DFT results

Task: estimate the r²SCAN result for v(Sb)⁰ in Ni2 Sb1 Zr1 in P6₃/mmc, #194 (antimony-rich environment).
Answer: defect formation energy (no ionic relaxation) 3.58 eV

Task: estimate the r²SCAN result for v(Ge)⁰ in magnesium orthogermanate (Mg₂GeO₄) in Fd3̄m, #227 (germanium-rich environment).
Answer: defect formation energy (no ionic relaxation) 13.73 eV and ΔM_tot 2 μ_B

Task: estimate the r²SCAN result for v(Si)⁰ in Ba1 Mg1 O8 Si2 Sr2 in P3̄m1, #164 (silicon-rich environment).
Answer: defect formation energy (no ionic relaxation) 15.66 eV and ΔM_tot 2 μ_B

Task: estimate the r²SCAN result for a neutral Gd vacancy in KNaGdTaO5 in P4/nmm (Gd-rich).
Answer: defect formation energy (no ionic relaxation) 15.27 eV

Q: What does r²SCAN give for v(C)⁰ in carbon (C) in Fd3̄m, #227 (carbon-rich environment)?
A: The defect formation energy (no ionic relaxation) is 7.09 eV and the ΔM_tot is 0.0 μ_B.

Q: What does r²SCAN+rVV10 give for v(Cr)⁰ in Ag1 Cr2 Te4 in Fd3̄m, #227 (chromium-rich environment)?
A: The defect formation energy (no ionic relaxation) is 3.00 eV.